Simulation summary

compound & space group & theory & formation energy from the elements [eV/atom] \\
\hline
W2P3 & C2/m & r²SCAN & -0.4 \\